formula; case; functional; remark; result
oxygen interstitial near the heterointerface of an amorphous HfO2 film on amorphous InGa3Zn2O8; 0.0 Å into the amorphous HfO2 from interface 2, bonded to 2 O at charge +2, bonded to 2 Hf + 1 In + 1 Zn at charge -2; TASK; "one site in one model; one charge is only metastable; the glass itself may hold the carrier; the defect moves or rebonds away from this site; its depth differs with its charge; the same calculation in HSE06 missed its lab check"; +1/0 trap level above the valence band edge of amorphous InGa3Zn2O8 -0.09 eV
carbon interstitial near the heterointerface of an amorphous Al2O3 film on amorphous InGa3Zn2O8; 0.8 Å into the amorphous InGa3Zn2O8 from interface 2, bonded to 1 Ga + 2 O at charge +2, bonded to 1 Ga + 1 In + 1 O at charge 0; TASK; "one site in one model; one charge is only metastable; the glass itself may hold the carrier; includes a wider rearrangement of the stack; the same calculation in HSE06 missed its lab check"; +2/+1 trap level above the valence band edge of amorphous InGa3Zn2O8 3.00 eV